First-principles data

| formula | symmetry | theory | result |
|---|---|---|---|
| Rb3AgNi2F9 | C2/m | hybrid DFT (HSE06) | calculated smallest direct band-gap energy Eg,dir 1.95 eV |
| hexagonal Sb2Te | - | r²SCAN+rVV10 | avg. Bader charge (Sb) 0.20 e; avg. Bader charge (Te) -0.40 e |
| silver chromium oxide Ag3CrO6 | Cmc2_1 | DFT (r2SCAN) | elastic constant C44 13.4 GPa; elastic constant C55 15.1 GPa; elastic constant C66 19.3 GPa |
| magnesium iron molybdenum oxide Mg2FeMoO6 | P1 | r²SCAN+U | elastic constant C44 39.2 GPa; elastic constant C55 57.7 GPa; elastic constant C66 75.5 GPa; elastic constant C14 1.6 GPa; elastic constant C15 4.1 GPa; elastic constant C16 2.3 GPa |